HSE06 (partly with r²SCAN force constants) + T-matrix and Boltzmann transport run on zinc-blende GaP [F-43m], Cl on P's site, neutral, Cl relaxed off the site, 1e20 defects/cm³ (remark: the same calculation in r2SCAN missed its lab check; rough, as an atom is too loosely held to be harmonic) finished: lattice thermal conductivity at 300 K (with only the defect's mass change) = 113 W/(m K), lattice thermal conductivity at 300 K (with only the defect's force-constant change) = 23.8 W/(m K)
binary-encounter-Bethe (BEB) theory on G0W0 levels//ωB97X-D3(BJ) run on gaseous AlMe(OH), name: hydroxo(methyl)aluminium (remark: not checked against measurements) finished: total electron-impact ionization cross section at 8 eV = 0.0463 Å², total electron-impact ionization cross section at 10 eV = 0.386 Å², total electron-impact ionization cross section at 12 eV = 0.741 Å², total electron-impact ionization cross section at 15 eV = 1.80 Å², total electron-impact ionization cross section at 20 eV = 3.80 Å², total electron-impact ionization cross section at 30 eV = 6.40 Å²
rev-vdW-DF2 run on dissociation of adsorbed HfHNF into adsorbed HfNF and H on the Hf/N-terminated HfN(100) surface (remark: this method missed its lab check) finished: activation barrier from the adsorbed reactant = 1.04 eV
PBEsol on rescaled r²SCAN geometries run on MoN (molybdenum mononitride) [Pnma], one S atom captured by the N monovacancy, S adjacent to 6 Mo and 6 N, including the cost of creating the vacancy, H₂S as S source with H₂ as by-product, elemental reservoir for the removed N (remark: not checked against measurements; the defect's cell may have distorted, which slightly raises its energy) finished: solution energy (without zero-point energy) = 2.55 eV, solution energy (with zero-point energy from r2SCAN) = 2.50 eV
HSE06-D3(BJ)//r²SCAN+rVV10 run on GaN (101̄0) surface, otherwise clean, reaction B(C2H5)3(g) + NH2* → NH(B(C2H5)2)* + C2H6(g) (exchange with a surface group; the two bonds swap partners) at a surface Ga atom, H on an adjacent N, 1.32 nm² surface cell (remark: not checked against measurements) finished: adsorption energy before reaction (negative if bound) = -1.88 eV, reaction energy (from the separated reactants to the separated products) = -1.71 eV, reaction energy (from the separated reactants to the adsorbed products, before desorption) = -2.21 eV, desorption energy of the gaseous product = 0.50 eV
rev-vdW-DF2 on r²SCAN+rVV10 geometries run on glassy MgAl₂O₄, one He atom, lowest-energy site in one cell, centered 2.47 Å from the nearest atom of the pristine glass, shortest contact He–Al 2.49 Å (remark: not checked against measurements; a learned potential made the glass) finished: solution energy (from the free gas, negative if bound) = 0.30 eV
HISS run on ZnO (zinc oxide), Au-on-Zn substitution (AuZn), spin-polarized, total moment 1 μB at charge state +2 and 0 μB at charge state +1 (remark: such values missed their lab check) finished: relaxation energy (charge +2, from the geometry of charge +1) = 0.72 eV, Huang Rhys factor (charge +2, from the geometry of charge +1) = 22, effective phonon energy (charge +2, along the +2/+1 configuration coordinate) = 27 meV, relaxation energy (charge +1, from the geometry of charge +2) = 0.84 eV, Huang Rhys factor (charge +1, from the geometry of charge +2) = 22, effective phonon energy (charge +1, along the +2/+1 configuration coordinate) = 33 meV
HSE06 on r²SCAN geometries run on low-density a-InGaZnO₄ (ρ = 4.75 g/cm³), In atom (neighbours O at 2.05, 2.11, 2.19, 2.23 and 2.34 Å; H at 2.13 Å; nearest metal Zn at 3.01 Å; 2.13 Å from the defect) at an O vacancy holding one H (charge 0; as H on metal; the missing O was bonded to 2 In and 1 Zn; nearest metals In at 2.1 Å, Zn at 2.2 Å, In at 2.4 Å, Ga at 3.1 Å and Ga at 3.8 Å) (remark: not checked against measurements; a learned potential made the glass; it may ionize in a larger cell; this method's Ga and In couplings were 30 to 70% too small in two measured radicals; the isotropic part lacks core polarization; this form is never the stable one in HSE06) finished: isotropic ¹¹⁵In hyperfine coupling = 152 MHz, principal ¹¹⁵In hyperfine value (smallest in size) = 145 MHz, principal ¹¹⁵In hyperfine value (middle in size) = 145 MHz, principal ¹¹⁵In hyperfine value (largest in size) = 167 MHz
r²SCAN+rVV10 run on α-cristobalite SiO₂(101) surface with 4.9 single silanol groups per nm², band of the bend of OH bonded to Hf (one mode per cell) at the reacting site after the step Hf-O-H* + SiH(NMe2)3 → Hf-O-SiH(NMe2)2* + HNMe2 (earlier: HfCl4 binds at O-H and loses Cl as HCl, then H2O replaces the grafted group's Cl with OH, releasing HCl (three times)), in-plane cell area of 1.6 nm² (remark: such values missed their lab check in r2SCAN+rVV10; the product may have lower forms; less sure, as it couples to atoms that were held) finished: harmonic wavenumber = 642 cm-1, harmonic wavenumber with D in place of H = 475 cm-1
r²SCAN+rVV10//rev-vdW-DF2 run on dissociation of adsorbed SiH₂I₂ into adsorbed SiHI₂ and H on Br-covered, Si-terminated tetragonal WSi₂(112) (6.4 Br nm⁻²), in-plane cell area 1.24 nm² (remark: the same calculation in rev-vdW-DF2 missed its lab check on clean surfaces' barriers; the layer has a lower arrangement that the search missed; the surface itself rearranges; the layer rearranges into a higher form than its reference, and a lower one may exist; it binds differently on the clean surface) finished: energy of the transition state less that on the clean surface, both relative to the gas = 1.78 eV
HSE06 run on baddeleyite (zirconia), Ru interstitial (Ruᵢ) (remark: a lower state may be missing; less sure for a partly filled d or f shell; a charge may not be stable; an unsure finite-size correction; the carriers may be the host's own; the host's gap may be too narrow; this method missed its lab check) finished: transition level above valence band (+5/+4) = 0.19 eV
HSE06 run on α-Al2O3 [R-3c], interstitial Pt, net spin 0 μB at charge +2 and 1 μB at charge +1 (remark: such values missed their lab check) finished: emission width at 0 K (electron capture at charge +2) = 0.58 eV, emission width at 0 K (hole capture at charge +1) = 0.60 eV
HSE06 + one-dimensional multiphonon theory run on bixbyite indium oxide, Y-on-In substitution (YIn), In site surrounded by 6 O atoms averaging 2.19 Å away, m_tot(q = +1) = 1 μB, m_tot(q = 0) = 0 μB (remark: the host also self-traps holes; from an extrapolated curve; such values missed their lab check badly, and real capture can be far faster) finished: direct multiphonon capture cross-section at 300 K (hole capture at charge 0) = 1.5e-17 cm², direct multiphonon capture cross-section at 150 K (hole capture at charge 0) = 1.1e-18 cm², direct multiphonon capture cross-section at 450 K (hole capture at charge 0) = 5e-17 cm², direct multiphonon capture coefficient at 300 K (hole capture at charge 0) = 8.1e-11 cm³/s, activation energy of the capture cross-section near 300 K (hole capture at charge 0) = 0.09 eV
HSE06 ΔSCF run on SiO2 on Si0.5Ge0.5(001) strained to Si, O atom (bonded to 2 Si at 1.62 to 1.65 Å with an angle of 132°; 3.1 Å from the defect's centre; 1.5 Å into the amorphous SiO2 from the interface) at a Si dangling bond (backed by two Si and one Ge, a centre of the Pb family) (charge 0; spin moment 1 μB; 0.9 Å into the Si0.5Ge0.5 from the interface) in a stack (remark: atoms' shifts narrowly missed their lab check; one small model of the interface; the alloy is an ordered stand-in; the mean of any spin-split line) finished: core-level O 1s binding-energy shift (relative to the mean line inside the amorphous SiO2 without the defect) = -0.87 eV
r²SCAN molecular dynamics run on (100)-oriented molybdenum with 5.1 × 10¹⁴ chlorine atoms/cm² added to its bare surface, recoil ejection of Cl from the surface, outermost Cl atom with 2 Cl-Mo bonds to the surface, 4.962 eV recoil along the outward surface normal, 0.79 nm² cell, 0 K, single trajectory finished: greatest force pulling the Cl back = 2.37 eV/Å, rise of the Cl at the greatest force = 0.69 Å, angle of its flight from the normal (as the Cl comes clear) = 0 degrees, kinetic energy of its lateral motion (as the Cl comes clear) = 0.00 eV, kinetic energy of the slab (as the Cl comes clear) = 0.07 eV, largest displacement in the slab (as the Cl comes clear) = 0.07 Å
RPBE//r²SCAN+rVV10 run on (110) ZnF₂ surface, reaction Zn(en)* + 2 F* → Zn vacancy + ZnF2(en)(g) (en = ethylenediamine) at a top Zn atom (originally bonded to 5 F), surface area of 1.65 nm² per cell (remark: not checked against measurements) finished: desorption energy of the etch product = 2.32 eV
rev-vdW-DF2 with HSE06 band edges run on 2H-molybdenum ditelluride [P6₃/mmc], Ga-on-Mo substitution (GaMo), atoms exchanged with reservoirs of the pure elements (remark: not checked against measurements) finished: formation energy with Fermi level in mid gap = 2.69 eV, most stable charge with Fermi level in mid gap = -1 e
DD-PBE0 on HSE06 geometries run on ZrSiO₄ (zirconium silicate) [I4₁/amd], F–H complex (F_O–Hᵢ), charge -1, spin 1/2, about C1 symmetry, nucleus: H with 1 Si at 1.46 Å, part of the defect, 2.7 Å from the atom with the most spin finished: isotropic ¹H hyperfine coupling a = -7.96 MHz, axial ¹H hyperfine coupling b (A∥ = a + 2b) = 6.26 MHz, net spin on the atom (in its Voronoi cell) = 0.048 electrons
HSE06 run on N_O near the a-Al₂O₃/a-InGaZnO₄ interface, 2.5 Å from interface 1 on the amorphous InGaZnO₄ side (remark: one site in one model; the glass itself may hold the carrier; includes a wider rearrangement of the stack; this method missed its lab check) finished: transition level above valence band of amorphous InGaZnO4 (+5/-1) = 2.17 eV
r²SCAN+rVV10//rev-vdW-DF2 run on TiI₄/Al₃Ti(110) (Al termination, CH₃ precoverage 7.1 nm⁻²), in-plane cell area 1.4 nm² (remark: the layer has a lower arrangement that the search missed; the search may have missed a lower arrangement of the layer; the layer is metastable; a rough estimate, and no saddle; the path's top lies elsewhere) finished: energy to press the molecule through the layer, relative to the gas = 0.96 eV
r²SCAN ΔSCF on HSE06 geometries run on Al₂O₃/In₀.₅Ga₀.₅As(001) stack (cation-terminated substrate), Ga atom (bonded to 1 F at 1.79 Å, 1 O at 1.89 Å and 2 As at 2.45 to 2.54 Å; bonded to the added F; 0.6 Å into the In0.5Ga0.5As from the interface) at a Ga dangling bond (backed by two As and one O) with added F (charge 0; 0.1 Å into the In0.5Ga0.5As from the interface) in a stack (remark: atoms' shifts narrowly missed their lab check; one small model of the interface; the alloy is an ordered stand-in) finished: core-level Ga 2p binding-energy shift (relative to the mean line inside the In0.5Ga0.5As without the defect) = 0.26 eV
r²SCAN + Landauer transport run on bcc Ta Σ3[11̄0](441)/(225) ATGB (remark: this method missed its lab check; may include another fault beside the boundary; a lower structure may exist; may depend on the cell's size) finished: specific resistance = 1.19 fΩ m², mean electron reflection probability (incident from the (441) grain) = 67.1 %, mean electron reflection probability (incident from the (225) grain) = 67.5 %, Landauer conductance per area = 0.5640 ×10¹⁵ S/m²
r²SCAN+rVV10 with HSE06 band edges run on InSb (indium antimonide), Rh-on-In substitution (RhIn), under the most favourable growth conditions for the dopant, Δμ_Rh = -1.05 eV and Δμ_In = -0.17 eV relative to the elemental phases (remark: an unsure finite-size correction; not checked against measurements) finished: formation energy with Fermi level at valence band top (charge 0) = 2.41 eV, formation energy with Fermi level at valence band top (charge -1) = 2.97 eV, formation energy with Fermi level at valence band top (charge -2) = 3.85 eV, formation energy with Fermi level in mid gap = 2.41 eV
harmonic transition-state theory on RPBE//rev-vdW-DF2 run on the reaction Si2Cl6* → SiCl2SiCl3* + Cl* on Co/Si-terminated CoSi(100) precovered with 6.8 Cl per nm², 1.17 nm² cell (remark: may be too fast, as any rise to the separated fragments isn't counted; the reactant is unbound in this method, so this means little) finished: log10 of the forward rate constant in s⁻¹ (200 °C) = -31.7, log10 of the forward rate constant in s⁻¹ (300 °C) = -24.2, log10 of the forward rate constant in s⁻¹ (400 °C) = -19.0